DFT results

| formula | system | theory | remark | result |
|---|---|---|---|---|
| bismuth-doped TiO2 anatase (2 Bi in place of titanium and 1 vacant oxygen site in 12 formula units) | lowest-energy config. found, stress σ = 0, s.g. P1 | HSE06 on r2SCAN+rVV10 geometries | not checked against measurements; the anatase cell is partly reconstructed | theoretical band gap Eg 3.66 eV |
| baddeleyite-type (P21/c) HfO2 with 6.25% of O sites left empty and no charge compensation of the vacancies | unstrained Hf32O60 supercell | GGA-PBEsol | not checked against measurements | theoretical band gap Eg (counting any defect levels) 0.76 eV |
| wurtzite AlN with La on 8.33% of the cation sites | (0001) film at -2% biaxial strain, one quasi-random Al44La4N48 cell | r2SCAN+rVV10 | the same calculation in HSE06 missed its lab check | theoretical band gap Eg (counting any defect levels) 3.44 eV |
| layered hexagonal (held flat) GaN with Mg on 25% of the cation sites and Ti on 25% of the cation sites | stress-free, one quasi-random Ga24Mg12Ti12N48 cell | DFT-LDA | the same calculation in HSE06 missed its lab check | theoretical band gap Eg (counting any defect levels) 0.93 eV |
| tetragonal (P42/nmc) Hf0.5Zr0.5O2 with Ca on 6.25% of the cation sites and compensating vacancies on 3.12% of the O sites | stress-free, one quasi-random Hf15Zr15Ca2O62 cell | HSE06 on r2SCAN+rVV10 geometries | not checked against measurements; the tetragonal cell is distorted, and is tetragonal only on average | theoretical band gap Eg (counting any defect levels) 5.60 eV |
| charge-compensated Sr-doped tetragonal HfO2 (P42/nmc) with Sr on 3.12% of cation sites and vacancies on 1.56% of O sites | Hf31SrO63 SQS supercell, one configuration, matched to the polar phase's (111) plane at +1% biaxial strain, own lowest-energy orientation | GGA-PBEsol | not checked against measurements; the tetragonal cell is distorted, and is tetragonal only on average | theoretical band gap Eg (counting any defect levels) 4.21 eV |
| gadolinium-doped ZrO2 in the polar Pca2_1 phase, Gd on 6.25% of cation sites with compensating V_O on 1.56% of O sites | uniform switching through the tetragonal structure, (111) film, ε_biax = +2%, one quasirandom Zr30Gd2O63 cell | HSE06 on r2SCAN+rVV10 geometries | the tetragonal structure is distorted; 4f levels left out | theoretical band gap Eg (at the transition state) 5.23 eV |
| layered h-AlN (constrained flat) doped with 8.33 cat.% Be and with O on 8.33% of the anion sites | fully relaxed, single Al44Be4N44O4 SQS | r2SCAN+rVV10 | the same calculation in HSE06 missed its lab check | theoretical band gap Eg (counting any defect levels) 4.00 eV |